Crystal  Method  Average vF [10⁵ m/s]  Shear modulus (VRH average) [GPa]  Young's modulus (Voigt–Reuss–Hill average) [GPa]  Elastic stiffness c11 [GPa]  Elastic stiffness c12 [GPa]  Elastic stiffness c44 [GPa]  experiment
tungsten (W)  DFT (PBE)  7.859  145.0  375.3  506.0  202.3  140.7  shear modulus = 158 GPa, Young's modulus = 415 GPa (293 K), C11 = 533 GPa (bcc), C12 = 198 GPa (bcc, single crystal, 298 K), C44 = 151.4 GPa (cubic, single crystal, 293 K)